Simulation summary

According to r²SCAN shifted to the HSE06 gap, triclinic P4Ru has a refractive index for 589 nm light polarised at an angle of 33° to the b-axis of 4.19, an index of refraction at 589 nm along a principal axis tilted 28° from a of 4.21 and a refractive index (589 nm, 25° from c) of 4.36.

According to r²SCAN+U+rVV10 shifted to the HSE06 gap, Br6Li2MnTl (R-3, No. 148) has a refractive index at 589 nm (E ⊥ c) of 1.87 and a n_c(589 nm) of 1.34.

According to r²SCAN shifted to the HSE06 gap, La2O7SrW (P21/c, No. 14) has a n_b(589 nm) of 2.13, an index of refraction at 589 nm along a principal axis tilted 51° from a of 2.16 and a refractive index (589 nm, 36° from c) of 2.18.

At the r²SCAN shifted to the HSE06 gap level, O16RaTa6 (Amm2, No. 38) shows a refractive index at 589 nm for light polarized along a of 2.36, a n_b(589 nm) of 2.11 and a n_c(589 nm) of 2.18.

According to r²SCAN+rVV10 shifted to the HSE06 gap, CeNa2SrTe4 (P2/m, No. 10) has a refractive index at 589 nm nearly normal to the ab plane of 2.82, a n_b(589 nm) of 3.19 and an index of refraction at 589 nm along a principal axis tilted 5° from a of 3.22.

At the r²SCAN+rVV10 shifted to the HSE06 gap level, KLaPuBr6 (P-31c) shows a refractive index at 589 nm (E ⊥ c) of 1.92 and a n_c(589 nm) of 1.79.

According to r²SCAN shifted to the HSE06 gap, S6ScTl3Tm2 (C2/m, No. 12) has a refractive index at 589 nm for light polarized along a of 2.78, a n_b(589 nm) of 2.78 and a refractive index along c* at a wavelength of 589 nm of 2.92.

At the r²SCAN+rVV10 shifted to the HSE06 gap level, C12H17N3O3 (P-1) shows an index of refraction at 589 nm along a principal axis tilted 51° from a of 1.58, a refractive index for 589 nm light polarised at an angle of 37° to the b-axis of 1.86 and an index of refraction at 589 nm along a principal axis tilted 44° from a of 2.49.

According to r²SCAN+rVV10 shifted to the HSE06 gap, SeBr3Cl (Pmn21) has a refractive index at 589 nm for light polarized along a of 3.87, a n_b(589 nm) of 2.41 and a n_c(589 nm) of 2.54.

At the r²SCAN+U shifted to the HSE06 gap level, K3NiO8Pd3 (C2/m, No. 12) shows a refractive index at 589 nm nearly normal to the ab plane of 2.19, a n_b(589 nm) of 2.62 and an index of refraction at 589 nm along a principal axis tilted 5° from a of 2.83.

At the r²SCAN+U shifted to the HSE06 gap level, FeO6PoSr (C2, No. 5) shows a refractive index (589 nm, 19° from c) of 2.13, an index of refraction at 589 nm along a principal axis tilted 21° from a of 2.67 and a n_b(589 nm) of 2.73.

According to r²SCAN+rVV10 shifted to the HSE06 gap, ClFRbTl (P3m1, No. 156) has a refractive index at 589 nm (E ⊥ c) of 1.86 and a n_c(589 nm) of 1.87.

According to r²SCAN+rVV10 shifted to the HSE06 gap, Cl4InKZn (P21/m, No. 11) has a n_b(589 nm) of 1.87, a n(589 nm) nearly ⊥ bc of 1.88 and a refractive index (589 nm, 4° from c) of 1.93.

At the r²SCAN+rVV10 shifted to the HSE06 gap level, Br6K2Nb (I4/mmm, No. 139) shows a refractive index at 589 nm (E ⊥ c) of 2.01 and a n_c(589 nm) of 2.17.

At the r²SCAN shifted to the HSE06 gap level, AsCdCeO (P4/nmm, No. 129) shows a refractive index at 589 nm (E ⊥ c) of 3.30 and a n_c(589 nm) of 3.57.

According to r²SCAN shifted to the HSE06 gap, F3PS4Sn3 (R3, No. 146) has a refractive index at 589 nm (E ⊥ c) of 2.20 and a n_c(589 nm) of 2.32.

At the r²SCAN+U shifted to the HSE06 gap level, Cl5FRb2U (Cm, No. 8) shows a n(589 nm) nearly ⊥ bc of 1.64, a n_b(589 nm) of 1.66 and a refractive index (589 nm, 5° from c) of 1.66.

According to r²SCAN+rVV10 shifted to the HSE06 gap, Br4MgRb2 (P21/m, No. 11) has a n_b(589 nm) of 1.68, a n(589 nm) nearly ⊥ bc of 1.68 and a refractive index (589 nm, 3° from c) of 1.69.

According to r²SCAN+rVV10 shifted to the HSE06 gap, CsBiCuBr6 (P1) has an index of refraction at 589 nm along a principal axis tilted 45° from a of 2.15, a refractive index for 589 nm light polarised at an angle of 46° to the b-axis of 2.06 and an index of refraction at 589 nm along a principal axis tilted 46° from a of 2.54.

According to r²SCAN+rVV10 shifted to the HSE06 gap, C10H8N2O (P-1) has an index of refraction at 589 nm along a principal axis tilted 12° from a of 1.53, a refractive index for 589 nm light polarised at an angle of 27° to the b-axis of 1.94 and a refractive index (589 nm, 13° from c) of 2.38.

At the r²SCAN shifted to the HSE06 gap + SOC level, PbSe3 (P21/m, No. 11) shows a n_b(589 nm) of 3.57, a refractive index (589 nm, 27° from c) of 3.58 and an index of refraction at 589 nm along a principal axis tilted 12° from a of 5.05.

According to r²SCAN+rVV10 shifted to the HSE06 gap, C14H17ClN2OS2 (P-1) has an index of refraction at 589 nm along a principal axis tilted 18° from a of 1.74, a refractive index for 589 nm light polarised at an angle of 39° to the b-axis of 1.81 and a refractive index (589 nm, 52° from c) of 2.05.

At the r²SCAN shifted to the HSE06 gap level, BaCaFeN2 (C2/m, No. 12) shows an index of refraction at 589 nm along a principal axis tilted 3° from a of 2.86, a n_b(589 nm) of 3.33 and a refractive index at 589 nm nearly normal to the ab plane of 3.84.

According to r²SCAN+rVV10 shifted to the HSE06 gap, Na2Se2 (P63/mmc) has a refractive index at 589 nm (E ⊥ c) of 1.97 and a n_c(589 nm) of 3.03.